DFT results

D019 Ni3Sn ((0001)-plane biaxial strain: -0.8%) was studied in DFT-r2SCAN, where its strain normal to the (0001) plane equals 0.588 %.
Within DFT-r2SCAN, tin silicide (SnSi7) (space group R3m) ((0001)-plane biaxial strain: -2%) is found to have a strain normal to the (0001) plane of 0.957 %.
HfPt4Se9Te (space group P3m1) ((0001)-plane biaxial strain: +2.4%) was studied in r2SCAN+D3(BJ), where its strain normal to the (0001) plane equals -3.797 %.
Within DFT-r2SCAN, scandium indium aluminum nitride (ScInAl2N4) (space group R-3m) ((0001)-plane biaxial strain: -1.2%) is found to have a strain normal to the (0001) plane of 0.420 %.